formula & symmetry & case & method & remark & result \\
\hline
BaSrRh2Co2Sn4 & Imma & - & BEEF-vdW & doubtful: it includes the strain energy of another functional's geometry & energy of mixing from BaRhCoSn2 and SrRhCoSn2 in the P4/nmm structure 1.937 meV/atom \\
monoclinic Li$_2$MnTeO$_6$ & C2 & (100)-oriented surface, slab thickness = 9.5 Å & HISS & - & calculated band gap 3.79 eV \\
orthorhombic La$_2$InGe & Amm2 & neutral lanthanum-site vacancy (next to 4 Ge and 3 In), 28 atoms per supercell & PBEsol & - & density of states within about 0.4 eV of the Fermi level 0.870 states/eV per atom \\
monoclinic TaPd$_2$Au$_6$ & C2/m & - & PBEsol & - & volume 16.4 Å³ per atom \\
SrAg2Al5 & Immm & Mg substituting for Ag, 1 in 8 & PBEsol & - & density of states within about 0.4 eV of the Fermi level 0.305 states/eV per atom \\
InGa2AlS6 & C2/c & neutral In interstitial, 40-atom cell, from the pure elements & PET-OMat-S+D3(BJ) (machine-learned potential) & - & formation energy 1.97 eV \\
orthorhombic MgZn$_2$S$_2$Se & Imm2 & (100)-oriented surface, slab thickness = 5.8 Å & PET-OMat-S (machine-learned potential) & - & surface energy 0.43 J/m² \\
Ru4Co & R-3m & (0001) surface, 10.6 Å film & PBEsol & - & surface energy 2.72 J/m² \\
tetragonal La$_2$Ni$_2$Pd$_4$B & I4/mmm & - & r2SCAN & - & density of states within about 0.4 eV of the Fermi level 0.399 states/eV per atom \\
orthorhombic TiAl$_2$ & Pmmn & (010)-oriented surface, slab thickness = 7.5 Å & PET-MAD-S 1.6 (machine-learned potential) & - & surface energy 1.65 J/m² \\
orthorhombic PdAu$_5$Cu$_4$ & Cmmm & - & EAM (force field) & - & volume 14.7 Å³ per atom \\
trigonal In$_2$Al$_2$N$_3$P & P3m1 & - & OFR2 & - & density of states within about 0.4 eV of the Fermi level 0.147 states/eV per atom \\
tetragonal MoCr$_4$ & I4/m & (100)-oriented surface, slab thickness = 9.7 Å & MS0 & - & density of states within about 0.2 eV of the Fermi level 0.823 states/eV per atom \\
InGa3Te2Se2 & Cm & sheet, 2 layers & HSE06+D3 & - & mean distance to the nearest neighbour 2.547 Å; height between the outermost atoms 13.72 Å; mean spacing of the layers 8.565 Å \\
2H delafossite CuAlO$_2$ & - & - & r2SCAN+rVV10 & - & calculated widest gap near the Fermi level 2.246 eV; calculated gap between filled and empty levels 2.246 eV \\
tetragonal Hg$_4$AgPd$_4$ & I4/mmm & - & r2SCAN & - & density of states within about 0.4 eV of the Fermi level 0.289 states/eV per atom \\